Calculated properties

Within DFT-r2SCAN, FeMnPtPd2Ni3 (space group Pm, no. 6) is found to have an electronic density of states near the Fermi level (within about 0.2 eV) of 0.731 states/eV per atom, a spin polarization near the Fermi level of -58.87 % and a highest spin magnetic moment among all atomic sites of 3.776 μ_B.